Calculated properties

formula & symmetry & method & result \\
\hline
K$_2$RhO$_2$F & P-3m1 & r²SCAN & electron effective mass in the ab plane 4.6 m0 \\
Fe$_2$(C$_2$O$_4$)(HPO$_4$)$_2$·2H$_2$O & P-1 & r²SCAN+U+rVV10 & electron effective mass along the a axis 35 m0 \\
SrAgP$_3$O$_9$ & P-1 & r²SCAN & effective mass of electrons at an angle of 2° to the normal of the ab plane 0.58 m0; electron effective mass m$_e$* (6° off the b-axis) 0.64 m0; effective electron mass at 11° to the a* axis 0.67 m0 \\
KCaAs & P4/nmm & r²SCAN+rVV10 & electron effective mass in the ab plane 0.24 m0; conduction-band effective mass along c 0.40 m0 \\
SrEu(CN$_2$)Br$_2$ & Cm & r²SCAN & electron effective mass along [010] 0.38 m0; effective electron mass at 16° to the [101] direction 0.51 m0; electron effective mass along [10−1] 0.76 m0 \\
RbTlOsF6 & #149 & r²SCAN & electron effective mass in the ab plane 33 m0 \\
Rb$_2$SrYbAs$_2$ & P-4m2 & r²SCAN+rVV10 & electron effective mass in the ab plane 0.50 m0; conduction-band effective mass along c 0.86 m0 \\
K2PaI2Br4 & C2/m & r²SCAN+rVV10 & effective electron mass at 19° to the a* axis 6.2 m0; electron effective mass along [010] 12 m0; effective mass of electrons at an angle of 19° to the crystallographic c axis 18 m0 \\
Na$_3$SiS$_3$ & P2$_1$/c & r²SCAN & electron effective mass along [010] 0.39 m0; effective electron mass at 5° to the [10−1] direction 0.45 m0; effective electron mass at 7° to the [101] direction 1.6 m0 \\
Ca$_2$Al(OH)$_6$I·2H$_2$O & P1 & r²SCAN+rVV10 & electron effective mass at 21° from the normal to the ac plane 0.41 m0; electron effective mass m$_e$* at 6° from a 0.45 m0; effective mass of electrons at an angle of 2° to the normal of the ab plane 0.61 m0 \\
Sr$_2$CaUN$_4$ & P2/m & r²SCAN & electron effective mass along [010] 2.1 m0; effective mass of electrons at an angle of 4° to the crystallographic c axis 6.5 m0; effective electron mass at 4° to the a* axis 32 m0 \\
Ag$_2$ZnF$_4$ & Pbam & r²SCAN & electron effective mass along the a axis 0.42 m0; electron effective mass along [010] 0.51 m0; conduction-band effective mass along c 0.53 m0 \\